Simulation summary

Formula & Space group & Method & avg. NN distance at the Ta site (4 neighbors) [Å] \\
\hline
CGe₆Si₆Ta & Cm & r2SCAN & 2.525 \\
TaPtS2Te2 & P2/m & r²SCAN+D3(BJ) & 2.470 \\